Si, Ru in an interstitial position, charge -1, spin 1/2, about D2d symmetry, nucleus: Si with 4 Si at 2.35 to 2.36 Å, 4.51 Å from the atom with the most spin, mean of 8 alike | PBEsol on HSE06 geometries (remark: the isotropic part lacks core polarization) | isotropic ²⁹Si hyperfine coupling a -15.8 MHz | axial ²⁹Si hyperfine coupling b (A∥ = a + 2b) -1.25 MHz